gaseous Co(tmeda) (name: (tetramethylethylenediamine)cobalt) was studied in ωB97M-V//ωB97X-D3(BJ) (remark: a ground state's spin is unsure; not a one-electron transition, so may not be a spectrum's first strong band), where its Co 4s share of the orbital emptied by vertical ionization equals 75 %, its N 2p share of the orbital emptied by vertical ionization equals 6 %, its share of the orbital emptied by vertical ionization that lies outside the free atoms' occupied shells equals 12 % and its root-mean-square radius of the orbital emptied by vertical ionization equals 2.0 Å.